First-principles data

crystal; case; method; remark; result
bare Ge(100), with buckled dimers (p(2×2)); reaction SiMe3(NMe2) → SiMe3* + NMe2* (dissociative adsorption), 1.28 nm² surface cell; rev-vdW-DF2//r2SCAN+rVV10; r2SCAN+rVV10 missed its lab check on barriers; "activation energy with respect to the adsorbed reactant 1.28 eV; TS energy vs. separated reactants 0.11 eV; reverse barrier 1.19 eV; overall reaction barrier, maximum energy rise from any state to a subsequent state 1.28 eV"
OH-terminated SiO2(101) (α-cristobalite, single silanols, 4.9 OH nm⁻²); etch step (*O)3Si(CH3) + HCl(g) → (*O)3SiCl + CH4(g) (HCl replacing CH3), 1.63 nm² surface cell; HSE06-D3(BJ)//r2SCAN+rVV10 with a CCSD(T) cluster correction; r2SCAN+rVV10 missed its lab check on barriers; "reaction barrier measured from the adsorbed initial state 2.26 eV; ETS (relative to separated reactants) 1.87 eV; E(TS) − E(adsorbed products) 2.87 eV"
H/Si(110) surface, H-covered everywhere but the reaction site; reaction B2H6(g) → BH3* + BH3(g) (dissociative adsorption) at two bonded surface atoms (bare Si and bare Si), 1.25 nm² surface cell; HSE06-D3(BJ)//r2SCAN+rVV10 with a CCSD(T) cluster correction; "r2SCAN+rVV10 missed its lab check on barriers; the products lie above the transition state; the saddle covers only part of the step"; "activation energy with respect to the adsorbed reactant 0.42 eV; TS energy vs. separated reactants 0.14 eV; Ea,overall incl. desorption (largest energy increase from any state to a later one) 0.45 eV"
unpassivated, adsorbate-free Si(001) surface, 2×1; reaction AsH3(g) → AsH2* + H* (dissociative adsorption) at neighbouring atoms of two dimers in one row (bare Ge and bare Ge), 2.36 nm² surface cell; r2SCAN+rVV10; "this method missed its lab check on barriers; a state with two lone dangling bonds may have a lower, spin-polarized form"; "activation energy with respect to the adsorbed reactant 0.42 eV; TS energy vs. separated reactants -0.43 eV; reverse barrier 1.30 eV"
a-Al2O3 (7.2 OH/nm²); reaction SiH2Cl2 → SiH2Cl* + Cl*, 1.11 nm² supercell; rev-vdW-DF2//r2SCAN+rVV10; "r2SCAN+rVV10 missed its lab check on barriers; includes a surface proton's move; one patch of a glass that a learned potential made; other bonds change too; the slab has a lower form"; energy barrier with respect to the adsorbed state 0.53 eV
β-Si3N4(0001) with 6.0 NH2 and 6.0 NH per nm²; "reaction N-SiH2(NEt2)* + H → N-SiH2* + HNEt2 (ligand's removal by a hydrogen atom; following N-H* + SiH2(NEt2)2 → N-SiH2(NEt2)* + HNEt2; the grafted Si is bonded to one NH of the surface), 1.50 nm² cell"; r2SCAN+rVV10; "not checked against measurements; the saddle covers only part of the step"; "activation energy with respect to the adsorbed reactant 0.42 eV; TS energy vs. separated reactants 0.36 eV; reverse activation barrier measured from the adsorbed final state 0.17 eV"